Simulation summary

CdZnCa₂Ba₂S₆ (Amm2, #38) by PBEsol+D3(BJ) (remark: doubtful: it includes the strain energy of another functional's geometry) → ΔH_f -1.8 eV per atom
W₄Ta (I4/m, #87) by SG4 → ΔH_f -0.1 eV per atom
Pd2Ag2Al (I4/mmm) by r²SCAN → ΔH_f -0.5 eV per atom
ZrTa2C (Cmmm) by PET-OMat-S (machine-learned potential) → ΔH_f -0.5 eV per atom
KSeO₂Br (P2₁/m, #11) by SevenNet-0 (machine-learned potential) → ΔH_f -1.2 eV per atom
Ag₃PSe₄ (Pmn2₁, #31) by PET-MAD-S 1.6 (machine-learned potential) → ΔH_f -0.2 eV per atom
RuNa₂Cl₆ (R3̄, #148) by LDA (remark: doubtful: it includes the strain energy of another functional's geometry) → ΔH_f -1.3 eV per atom
SnPbNa₂Cl₆ (R3, #146) by r2SCAN+SOC → ΔH_f -1.5 eV per atom
AlAg₂Ca₂ (Immm, #71) by SevenNet-0 (machine-learned potential) → ΔH_f -0.3 eV per atom
BiSO (I4/mmm, #139) by HSE → ΔH_f -0.7 eV per atom
Hf2Ga (I4/mmm) by BLYP (remark: doubtful: it includes the strain energy of another functional's geometry) → ΔH_f -0.2 eV per atom
Al₄P₃N (Pm3̄m, #221) by LDA → ΔH_f -0.3 eV per atom